First-principles data

HISS run on ordered Cd₀.₂₅Hg₀.₇₅Se in I4̄2m, point defect Zn_Cd, substituted fraction x = 1/4 finished: computed largest energy gap near the Fermi level = 0.504 eV, computed E_LUMO − E_HOMO = 0.504 eV
PET-OMAD-S (machine-learned potential) run on Nb₄SiC₂P in P6̄m2, point defect Sn_Si, substituted fraction x = 1/4 finished: substitution energy E_sub = 0.7 eV
DFT-HSE06 run on Hf₂RhZn, (110)-oriented film, ca. 9 Å thick finished: computed bandgap = 0.0 eV
MACE-MPA-0 (machine-learned potential) run on indium germanate in Fd3̄m, point defect S_O (2-fold site), substituted fraction x = 1/28 finished: substitution energy E_sub = 3.5 eV
MACE-MPA-0 (machine-learned potential) run on chalcopyrite cadmium silicon arsenide in I4̄2d, point defect Nb_Cd, substituted fraction x = 1/10 finished: substitution energy E_sub = 0.8 eV
DFT-PBEsol run on EuCu₂Si₂ in I4/mmm, (1 0 0) surface plane, 4.0-Å-thick slab finished: mean nearest-neighbour (NN) spacing = 2.453 Å, film thickness measured between the outermost atomic centers = 2.162 Å, closest atom–atom distance = 2.329 Å
DFT-PBEsol run on NaBa₂RuO₆ in Fm3̄m, (1 1 0) surface plane, 5.8-Å-thick slab finished: net magnetic moment μ = 0.1 μ_B/atom
DFT-r2SCAN run on NbWAl6 in C2/m, (010) surface, 7.7 Å film finished: surface formation energy = 1.9 J m⁻²